Simulation summary

[PET-OMAD-S (machine-learned potential)] NaLiGe2Si2N6 (Cm): polycrystalline shear modulus in the Voigt-Reuss-Hill approximation = 91.88 GPa, isotropic Young's modulus in the Voigt–Reuss–Hill (VRH) scheme = 228.8 GPa, highest zone-center phonon frequency of the computed cell = 1002 cm^-1, mixing enthalpy with respect to Cm NaGeSiN3 and Cm LiGeSiN3 = 30.86 meV atom⁻¹, VRH Poisson's ratio = 0.245, polycrystalline longitudinal sound velocity = 8.305 km/s
[PBEsol0] SnGeO2 (#129), neutral antisite germanium on the tin sublattice (Ge_Sn), 32-atom cell: calculated largest gap near E_F = 2.263 eV, calculated E_gap (HOMO-LUMO) = 2.263 eV